DFT results

reaction of SiH2Cl2 with HCOOH to form SiH2ClOCHO and HCl in the gas phase | ωB97X-D3(BJ) | Si–O internuclear separation for the new bond in the first-listed product: 1.69 Å | Mayer's bond order for the new silicon-oxygen bond in the first-listed product: 1.07 | Hirshfeld partial charge on the Si atom of the first product: 0.41 e | r(H–Cl) for the bond formed in the second product: 1.28 Å | Mayer bond order (MBO) of the newly formed H–Cl bond in the second product: 0.99
second transition state for Si–O bond cleavage in Si(OSiH3)2F-OSiH3 (SiO2 cluster model) by H3PO4 in aqueous solution, 3 further explicit waters, etchant at 1 mol/L, associative path; at this point: H transfer | B3LYP-D4/C-PCM | Si–O distance to the leaving group: 1.840 Å | unsigned wavenumber of the imaginary mode: 582 1/cm
the first transition state in the aqueous cleavage of the Si-O bond of Si(OSiH3)(OH)2-OSiH3 (a cluster model of SiO2) by water (helped by ethylenediamine), 3 further explicit waters, etchant at 1 mol/L, associative path; at this point: Si-O forms and 2 H transfers | B3LYP-D4/C-PCM | Si–O distance to the leaving group: 1.724 Å | unsigned wavenumber of the imaginary mode: 507 1/cm | length of the forming Si–O bond: 1.927 Å | ∠(incoming group···central atom–leaving group): 177 degrees
the first transition state in the aqueous cleavage of the Si-O bond of Si(CH3)(OH)2-OH (a cluster model of a low-k organosilicate) by HF, 3 further explicit waters, etchant at 1 mol/L, associative path; at this point: Si-F forms and H transfer | B3LYP-D4/C-PCM | Si–O distance to the leaving group: 1.676 Å | unsigned wavenumber of the imaginary mode: 227 1/cm | length of the forming Si–F bond: 2.217 Å | ∠(incoming group···central atom–leaving group): 80 degrees
second transition state in the aqueous cleavage of the Si-O bond of Si(OSiH3)(OH)2-OSiH3 (a cluster model of SiO2) by F⁻ with NH4⁺, 3 further explicit waters, etchant at 1 mol/L, its parts already together, associative path; at this point: Si-O breaks | B3LYP-D4/C-PCM | Si–O distance to the leaving group: 2.330 Å | unsigned wavenumber of the imaginary mode: 200 1/cm
gas-phase reaction Si(CH3)3(NHSi(CH3)3) + C6H5OH → Si(CH3)3(OC6H5) + Si(CH3)3(NH2), second reactant: a molecular model of a phenolic hydroxyl; surface modeled: an oxidised carbon mask, or a resist | ωB97X-D3(BJ) | Si–O internuclear separation for the new bond in the first-listed product: 1.67 Å | Mayer's bond order for the new silicon-oxygen bond in the first-listed product: 1.07 | Hirshfeld partial charge on the Si atom of the first product: 0.44 e | r(H–N) for the bond formed in the second product: 1.01 Å | Mayer bond order (MBO) of the newly formed H–N bond in the second product: 0.95
first intermediate in the aqueous cleavage of the Si-O bond of Si(CH2Cl)(OH)2-OSiH3 (a cluster model of a low-k film or a silane's monolayer) by water, 3 further explicit waters, in pure water, associative path; at this point: adduct | B3LYP-D4/C-PCM | Si–O distance to the leaving group: 1.770 Å
the third transition state in the aqueous cleavage of the Si-O bond of SiF3-OSi(OSiH3)3 (a cluster model of SiO2) by water, 3 further explicit waters, in pure water, associative path; at this point: H transfer | B3LYP-D4/C-PCM | Si–O distance to the leaving group: 1.866 Å | unsigned wavenumber of the imaginary mode: 460 1/cm
gaseous Si(OMe)3(OiPr), name: isopropoxytrimethoxysilane | ωB97X-D3(BJ) | Si–O distance (center to ligand): 1.630 Å | smallest O–Si–O bond angle: 107 degrees | largest O–Si–O bond angle: 115 degrees
first transition state in the aqueous cleavage of the Si-O bond of Si(OH)3-OSn(OH)3 (a cluster model of a silicate of Sn) by H3PO4, 3 further explicit waters, etchant at 1 mol/L, associative path; at this point: Si-O forms | B3LYP-D4/C-PCM | Si–O distance to the leaving group: 1.617 Å | unsigned wavenumber of the imaginary mode: 142 1/cm | length of the forming Si–O bond: 2.231 Å | ∠(incoming group···central atom–leaving group): 85 degrees
first transition state (TS1) of Si–O bond cleavage by H2O, assisted by HF, in the Si(OH)3-OSi(OH)3 cluster model of SiO2 in water, 3 further explicit waters, etchant at 1 mol/L, associative path; at this point: Si-O forms and 2 H transfers | B3LYP-D4/C-PCM | Si–O distance to the leaving group: 1.664 Å | unsigned wavenumber of the imaginary mode: 833 1/cm | length of the forming Si–O bond: 1.855 Å | ∠(incoming group···central atom–leaving group): 85 degrees
gaseous SiOCl, name: chlorooxosilicon | ωB97X-D3(BJ) | Si–O distance: 1.520 Å | Si–Cl distance: 2.044 Å | θ(Cl–Si–O): 125 degrees